| compound | space group | case | theory | calculated smallest direct gap [eV] | hole mass (harmonic mean over directions) [m_e] | energy relative to the unstrained cell [meV/atom] | mean in-plane stress, positive in tension [GPa] |
|---|---|---|---|---|---|---|---|
| CsAgAu₂Se₂ | C2/m | -0.8% (001) biaxial strain | HSE06 hybrid DFT | 2.923 | 0.542 | 0.179 | -0.123 |